Simulation summary

Within HSE06 on r²SCAN+rVV10 geometries, the 2-cation-layer unsupported (001) slab of anatase TiO2 (space group I41/amd) (bare) (remark: not checked against measurements) is found to have an E_surf (mean of both faces) of 1.05 J m⁻² and an absolute vacuum-level difference between the two surfaces of 0.00 eV.
Within rev-vdW-DF2, SiMe3(OH) adsorbed on bare Rh(111) (coverage 1.01 per nm², intact) (remark: the same calculation in r2SCAN+rVV10 missed its lab check) is found to have an adsorption energy E_ads (negative = exothermic) of -0.82 eV.
Within PBEsol, perovskite SrTiO3 with 2 Ga for Ti and 1 O vacancy in 4 formula units (lowest arrangement found, stress-free, space group Amm2) (remark: not checked against measurements) is found to have a lowest zone-center optical phonon frequency of the 19-atom cell without LO-TO splitting of 34 cm-1 and a highest Γ-point optical phonon frequency (19-atom cell, without LO-TO splitting) of 879 cm-1.
Within r²SCAN+rVV10, B replacing Se in 2H-tungsten diselenide (space group P63/mmc) is found to have a Bader charge of the B atom in charge state 0 of -0.48 e and a Bader charge of the B atom in charge state -1 of -0.48 e.
A Zn atom (bonded to 4 O at 1.93 to 2.01 Å) in amorphous In-Zn mixed oxide with a molar In-to-Zn ratio of 1:5 (defect-free, quenched sample 2) was studied in HSE06 on r²SCAN geometries (remark: such values missed their lab check; a learned potential made the glass; the sign means little, as η is near 1), where its electric quadrupole interaction constant C_Q(⁶⁷Zn) equals -15.4 MHz.
gaseous TaO(NH2)3 (name: triamidooxotantalum) was studied in binary-encounter-Bethe (BEB) theory on Hartree-Fock orbitals with an ωB97M-V threshold (remark: not checked against measurements; Hartree-Fock's electronic state may differ from DFT's), where its maximum total ionisation cross section by electron impact equals 13.0 Å² and its electron energy E_max at peak ionization cross section equals 82 eV.
Within CCSD(T)//ωB97X-D3(BJ), gaseous TiF3(OH) (name: trifluoro(hydroxo)titanium) (remark: not checked against measurements) is found to have a VIE of 13.19 eV, an adiabatic IE of 12.16 eV, a VEA of 0.29 eV and an adiabatic electron affinity (EA_a) of 1.25 eV.
Within PBEsol on HSE06 geometries, Cu replacing Ga in beta-gallium oxide (charge -1, spin 1/2, on the Ga site with 6 O at a mean 2.00 Å, about C1 symmetry, nucleus: O with 3 Ga at 1.84 to 2.02 Å and 1 Cu at 2.21 Å, 2.21 Å from the atom with the most spin) (remark: the sign means little, as η is near 1) is found to have a ¹⁷O quadrupolar coupling constant CQ of 3.05 MHz.
An O atom (bonded to 1 Ga and 2 Zn; 3.43 Å from the defect) at an O vacancy (charge 0; the missing O was bonded to 1 Ga and 2 Zn; nearest metals Zn at 1.8 Å, Zn at 2.4 Å, Ga at 3.5 Å, Zn at 3.6 Å and Zn at 3.6 Å) in amorphous InGaZnO4 was studied in r2SCAN (remark: such values missed their lab check; a learned potential made the glass; it may ionize in a larger cell; includes a lasting rearrangement of the glass), where its ¹⁷O quadrupolar coupling constant C_Q equals 4.37 MHz and its asymmetry parameter η of the electric field gradient tensor equals 0.40.
A surface Si atom (bonded to 3 N, and to C of the adsorbate; 0.2 Å below the adsorbate-free surface's top heavy atom; one of 2 alike) beside reacted AlMe2Cl (split into Al (on N), 2 × CH3 (on Si) and Cl (on Si)) on bare β-Si3N4(0001) (coverage 0.67 per nm²) was studied in r²SCAN ΔSCF on r²SCAN+rVV10 geometries (remark: its lab check passed, but had no case like this; the surface is metastable, as it has a lower form; other products may be lower), where its Si 2p3/2 binding energy (referenced to the vacuum level of the adsorbate-free surface, calibrated to one measured line) equals 106.95 eV, its Si 2p3/2 CLS relative to the substrate component equals 0.14 eV, its initial-state part of BE(Si 2p3/2) − BE(substrate Si 2p3/2) equals 0.09 eV and its relaxation contribution to the Si 2p3/2 chemical shift with respect to the substrate peak equals 0.05 eV.
Within HSE06 ΔSCF on r²SCAN geometries, a Zn atom (neighbours O at 1.91, 1.95, 1.96 and 2.07 Å; nearest metal Zn at 2.96 Å) in amorphous indium gallium zinc oxide with an atomic ratio of In:Ga:Zn = 2:2:1 (defect-free, quenched sample 8) (remark: not checked against measurements; a learned potential made the glass) is found to have a Zn 2p core-level binding energy shift relative to the Zn average in the defect-free film of 0.08 eV.
Within LAK on r²SCAN geometries, a Ga atom (bonded to 6 O; 2.82 Å from the defect) at interstitial H (charge +1; as a hydroxyl; nearest metals Ga at 2.3 Å, Ga at 2.4 Å, Ga at 2.5 Å, Ga at 2.8 Å and Ga at 3.4 Å) in amorphous In-Ga mixed oxide with a molar In-to-Ga ratio of 1:5 (remark: such values missed their lab check; a learned potential made the glass; includes a lasting rearrangement of the glass) is found to have a gallium-71 quadrupolar coupling C_Q of 15.0 MHz.
LiIrIn2 (space group Fm-3m) was studied in LAK (remark: not checked against measurements), where its ρ₀λ product (constant mean free path approximation) equals 9.77 ×10⁻¹⁶ Ω m².
the reaction CH2CCHC(CH2)OH* → CH2CCHC(CH2)O* + H* on Mo(111) was studied in r²SCAN+rVV10//rev-vdW-DF2 (remark: the same calculation in rev-vdW-DF2 missed its lab check), where its energy barrier for the surface reaction from the adsorbed initial state equals 0.17 eV and its energy of the activated complex relative to the reactant in the gas phase equals -4.24 eV.
Within r²SCAN+rVV10, an inhibitor layer of butanethiol (bound by BuSH + OH* → C4H9S* + H2O) on native oxide of molybdenum, modeled as amorphous MoO3 with 4.1 OH per nm² (1.46 nm² cell) (remark: this method missed its lab check on layers' densities and losses; one patch of a glass that a learned potential made; the full layer is unfavourable at 200 °C and 100 Pa; this layer may not form) is found to have a saturation coverage θ_sat (filled until no sites remain or further molecules gain over 0.5 eV less than the first) of 4.1 molecules per nm².
Within a collision-limit estimate on r²SCAN-D4//PBE0-D3(BJ), the gas-phase reaction SeCl(NCO) → SeCl + NCO (remark: not checked against measurements) is found to have an upper limit of log10 k∞ (k∞ in s⁻¹) at 200 °C of -9.2, an upper limit of log10 k∞ (k∞ in s⁻¹) at 300 °C of -4.6 and an upper limit of log10 k∞ (k∞ in s⁻¹) at 400 °C of -1.4.